Simulation summary

Pt2CuAl in #123 by r2SCAN+rVV10 => atomic volume 14 Å3/atom